Calculations on OsCl5 (osmium pentachloride) (C2/m) with r²SCAN+rVV10 yield a formation energy of -0.68 eV/atom.
With r2SCAN, we obtain for MnAc4 (P-3m1) a formation energy of 0.14 eV/atom.
Calculations on the (001) facet of Ti2Lu2O5Se2 (I4/mmm) (against: water) with band alignment in DD-RSH-CAM (as a correction to r²SCAN) yield a margin for making hydrogen at pH 7 by DD-RSH-CAM of -0.88 eV, a margin for making oxygen at pH 7 by DD-RSH-CAM of 1.50 eV and a limiting margin for splitting neutral water by DD-RSH-CAM of -0.88 eV.
Calculations on Ga6OsHo2 (Fm-3m) with r2SCAN (remark: 4f moments left out) yield a net magnetic moment of 0.00 μB/atom.
With PBE, we obtain for L10 GaFeNi2 a formation energy of -0.22 eV/atom.
With r²SCAN+rVV10, we obtain for CrP4 (chromium tetraphosphide) (C2/c) a calculated least direct gap of 0.35 eV.
With r2SCAN, we obtain for CoB (cobalt monoboride) (Cmcm) a density of 7.59 g/cm³, an energy above competing phases of 20 meV/atom, a cohesive energy of 5.73 eV/atom and a states at Fermi level of 0.31 per eV per atom. Experimentally, CoB (orthorhombic, Pnma) has a density of 7.25 g/cm³.
With the learned potential PET-OMATPES, at its own relaxed structure and not DFT's, we obtain for V2Al3NaO9 (P-3) a volume in a learned potential, at its own relaxed structure of 9.59 Å³ per atom, a formation energy in a learned potential, at its own relaxed structures of -2.885 eV per atom and an energy above rivals in a learned potential, at its own relaxed structures of 46 meV per atom.